Crystal, Space group, Case, Functional, Computed min. direct gap [eV]
tetragonal B2NP, P-4m2, +1.5% biaxial strain in the (110) plane, GW (G0W0@r2SCAN), 2.393